DFT results

orthorhombic Al1 In4 P2 Sb3 (010) surface in Imm2, orthorhombic, 4.4 Å film by HSE06 → calculated electronic band gap 1.0 eV